Mo0.75W0.25Se2 on GeSe
functional: r2SCAN+rVV10 with HSE06 band edges
remark: this method failed a lab check: barrier for holes
valence band step from Mo₀.₇₅W₀.₂₅Se₂ to GeSe: 0.515 eV

phosphorene/In2Se3-tet van der Waals heterostructure
functional: r2SCAN+rVV10 with HSE06 band edges
remark: this method failed a lab check: barrier for holes
valence band step from phosphorene to In₂Se₃-tet: -0.114 eV

SnS on GeBi2Te4
functional: r2SCAN+rVV10 with HSE06 band edges
remark: this method failed a lab check: barrier for holes
valence band step from SnS to GeBi₂Te₄: -0.179 eV

InOCl on ZrS2
functional: r2SCAN+rVV10 with HSE06 band edges
remark: this method failed a lab check: barrier for holes
valence band step from InOCl to ZrS₂: 1.70 eV